Computed values

ScWF6 in Fm-3m, substitutional niobium impurity at the tungsten site (NbW), 1 in 4
functional: DFT-PBEsol
remark: doubtful: a missing or small moment may come from starting with too little spin, or none
ΔE_sub: -3.7 eV

Fr2LiInCl6 in Fm-3m, neutral vacant francium site (VFr), 30-atom cell
functional: DFT-PBEsol
remark: doubtful
net spin magnetisation per cell: 0.378 Bohr magnetons
largest local magnetic moment (spin contribution): 0.052 Bohr magnetons

Pb8Cd2SeS5Te4 in Cm
functional: DFT-PBEsol
direction-averaged hole mass m_h (harmonic mean): 0.307 m_e
alloy formation enthalpy from the R-3m parent compounds Pb4CdSe3Te2 and Pb4CdS3Te2: 0.089 meV per atom

VZn3Ga3 in R-3m
functional: BLYP
N(E) within ~0.4 eV of E_F: 0.306 states/eV per atom

TaMo2S6 in Cm, two-dimensional crystal, 1 layer
functional: rVV10
heat of formation: -0.9 eV per atom

Ir2Al3 in P-3m1, neutral iridium self-interstitial (Ir_i), 45-atom cell, Al-rich
functional: DFT-PBEsol
defect formation enthalpy ΔH_f: -0.3 eV

rock-salt lead telluride(110) surface, 13.7 Å film
functional: DFT-PBEsol
surface energy: 0.4 J m⁻²

TaCo2Cu in Fm-3m, Sc substituting for Ta, 1 in 8
functional: MACE-MPA-0 (machine-learned potential)
ΔE_sub: 0.1 eV

InGa6P2As5 in Imm2, neutral vacant arsenic site (VAs) (site 1 of 5), 28-atom cell, from the pure elements
functional: hybrid DFT (HSE06)
remark: doubtful: it includes the strain energy of another functional's geometry
defect formation enthalpy ΔH_f: 2.9 eV

purple plague (AuAl2) in Fm-3m, Re substituting for Au, 1 in 16
functional: r2SCAN+SOC
remark: doubtful
ΔE_sub: 2.5 eV

NaAgIn2Te4(100) surface in I-42m, 16.0 Å film
functional: hybrid DFT (HSE06)
calculated energy gap: 1.0 eV

HfZrTiNi4P4 in Pm
functional: DFT (r2SCAN)
heat of formation: -1.0 eV per atom